Calculated properties

compound; system; functional; remark; result
(0001) surface of β-Si3N4 with NH2 and NH coverages of 6.0 and 6.0 nm⁻²; "surface N atom (bonded to H and Si, and to Si of the adsorbate; donating an H bond to N; level with the adsorbate-free surface's top heavy atom) beside the adsorbed product of the step N-H* + SiH2I2 → N-SiH2I* + HI, at a coverage of 0.67/nm²"; PBEsol ΔSCF on r2SCAN+rVV10 geometries; "its lab check passed, but had no case like this; the product may have lower forms"; "N 1s core-electron binding energy (CEBE) from the adsorbate-free substrate's vacuum level on a scale anchored to one measured line 401.62 eV; N 1s core-level shift with respect to the substrate line 1.07 eV"
low-cristobalite SiO2 (101) facet terminated by single silanols at 4.9/nm²; "N atom (in C4H13N2OSn; bonded to 2 C and Sn; one of 2 alike) of the adsorbed product of the step O-Sn(NMe2)3* + H2O → O-Sn(NMe2)2(OH)* + HNMe2 (earlier: Sn(NMe2)4 binds at O-H and loses NMe2 as HNMe2), at a coverage of 0.61/nm²"; PBEsol ΔSCF on r2SCAN+rVV10 geometries; "its lab check passed, but had no case like this; the product may have lower forms"; N 1s core-electron binding energy (CEBE) from the adsorbate-free substrate's vacuum level on a scale anchored to one measured line 404.32 eV